[r2SCAN] Al3Cu2Ru (P-3m1, no. 164): density of states within about 0.2 eV of the Fermi level = 0.293 states/eV per atom
[HISS] AsC4Hf5 (Immm, no. 71): density of states within about 0.2 eV of the Fermi level = 0.118 states/eV per atom
[r2SCAN] CoMoPt2 (Cmcm, no. 63): density of states within about 0.2 eV of the Fermi level = 0.917 states/eV per atom, spin polarisation near the Fermi level = -12.16 %, largest spin moment on one atom = 1.723 μB
[rev-vdW-DF2] tungsten disulfide (R-3m, no. 166): density of states within about 0.2 eV of the Fermi level = 0.377 states/eV per atom, mean Fermi velocity = 4.595 10⁵ m/s
[HSE06] C2GaInTi4 (R-3m, no. 166), in the Hf4InGaC2 lattice: density of states within about 0.2 eV of the Fermi level = 0.300 states/eV per atom
[PBEsol] IrCu2Al4 (Cmmm), at 1.5 GPa: density of states within about 0.2 eV of the Fermi level = 0.243 states/eV per atom
[PBEsol] As3B2In2Sb (Fmm2, no. 42), under 1 GPa pressure: density of states within about 0.2 eV of the Fermi level = 0.101 states/eV per atom
[r2SCAN+D3(BJ)] samarium disulfide (P4/nmm, no. 129): density of states within about 0.2 eV of the Fermi level = 1.187 states/eV per atom, largest spin moment on one atom = 5.054 μB
[AM05] CrB-type niobium monoboride, +2.25% equibiaxial strain in (001): density of states within about 0.2 eV of the Fermi level = 0.268 states/eV per atom, mean Fermi velocity = 5.570 10⁵ m/s
[SCAN] MnReB8 (P2/m): density of states within about 0.2 eV of the Fermi level = 0.203 states/eV per atom, spin polarisation near the Fermi level = -0.51 %, largest spin moment on one atom = 0.844 μB
[WC] InPd3Sn2 (P6/mmm, no. 191): density of states within about 0.2 eV of the Fermi level = 0.277 states/eV per atom
[BLYP] Co4CuZr (F-43m, no. 216), parallel spin alignment: density of states within about 0.2 eV of the Fermi level = 1.379 states/eV per atom, spin polarisation near the Fermi level = -72.28 %, largest spin moment on one atom = 1.254 μB
[MGGAC] W2ReS6 (P-6m2): density of states within about 0.2 eV of the Fermi level = 0.386 states/eV per atom
[GFN1-xTB (tight binding)] AlAs2B4N3 (R3m, no. 160): density of states within about 0.2 eV of the Fermi level = 0.016 states/eV per atom, shear modulus (Hill average) = 71.12 GPa, Young's modulus (Hill average) = 189.2 GPa, elastic constant C11 = 268.6 GPa, elastic constant C12 = 173.9 GPa, elastic constant C13 = 84.58 GPa
[HSE06] Ti2ZrC (P63/mmc), on the lattice of Ti2AlC: density of states within about 0.2 eV of the Fermi level = 0.445 states/eV per atom
[LDA] Be2CdTe3 (I4/mmm): density of states within about 0.2 eV of the Fermi level = 0.340 states/eV per atom